- CsTbTeI2 (space group Pnma): r²SCAN+rVV10 electron band mass 0.79 mₑ
- Zn2Be8Se7S3 (space group P1): r²SCAN+rVV10, without spin-orbit coupling, over all directions electron band mass 0.41 mₑ
- GaNdSrO<sub>4</sub> (space group No. 33): r²SCAN, over all directions electron band mass 0.66 mₑ
- lithium antimonate (space group No. 161): r²SCAN+rVV10, without spin-orbit coupling, over all directions electron band mass 0.48 mₑ
- Al<sub>3</sub>AgAsPS<sub>2</sub> (space group No. 26): r²SCAN, without spin-orbit coupling, over all directions electron band mass 0.46 mₑ
- Ruddlesden–Popper Sn<sub>2</sub>Sr<sub>3</sub>O<sub>7</sub> (space group No. 36), carriers: electrons: HSE06 with spin-orbit coupling where it matters, over all directions electron band mass 0.40 mₑ
- SnGeSiO6 (space group P42nm): r2SCAN electron band mass 0.31 mₑ
- Zn<sub>4</sub>Sb<sub>2</sub>O<sub>9</sub> (space group No. 165), carriers: electrons: HSE06 with spin-orbit coupling where it matters, over all directions electron band mass 0.26 mₑ
- strontium peroxide (space group No. 139): r2SCAN electron band mass 0.61 mₑ
- In4Sn3O12 (space group P-1): r2SCAN electron band mass 0.21 mₑ
- BaGeSiO<sub>5</sub> (space group No. 14), carriers: electrons: HSE06 with spin-orbit coupling where it matters, over all directions electron band mass 0.49 mₑ
- ZnMg<sub>2</sub>S<sub>3</sub> (space group No. 36): r²SCAN, without spin-orbit coupling, over all directions electron band mass 0.27 mₑ
- orthorhombic BaNiO2 (space group Cmcm, #63), carriers: electrons: HSE06 with spin-orbit coupling where it matters, over all directions electron band mass 0.74 mₑ
- BiCa<sub>2</sub>I (space group No. 166): r²SCAN+rVV10, without spin-orbit coupling, over all directions electron band mass 0.41 mₑ
- Al<sub>4</sub>Ge<sub>3</sub>O<sub>12</sub> (space group No. 12): HSE06 with spin-orbit coupling where it matters, over all directions electron band mass 0.38 mₑ
- LiGe2(AsO4)3 (space group R-3c): r²SCAN+rVV10 electron band mass 0.38 mₑ
- double perovskite Sr2AlTaO6 (space group Fm-3m): r²SCAN, without spin-orbit coupling, over all directions electron band mass 1.01 mₑ
- LiCaTeI (space group P-3m1): r²SCAN+rVV10 electron band mass 0.69 mₑ
- beta-KrF2 (space group P42/mnm): r²SCAN+rVV10 electron band mass 1.23 mₑ
- Hf<sub>2</sub>MgBa<sub>2</sub>K<sub>2</sub>O<sub>5</sub>F<sub>6</sub> (space group No. 129): r²SCAN+rVV10 electron band mass 0.60 mₑ
- Si2O3Cl2 (space group I213): HSE06 with spin-orbit coupling where it matters, over all directions electron band mass 0.53 mₑ
- W<sub>18</sub>O<sub>55</sub> (space group No. 2): r²SCAN, over all directions electron band mass 0.80 mₑ
- SbSO<sub>4</sub>F<sub>3</sub> (space group No. 198): r²SCAN+rVV10 electron band mass 0.78 mₑ
- rutile zinc fluoride: r²SCAN+rVV10 electron band mass 0.45 mₑ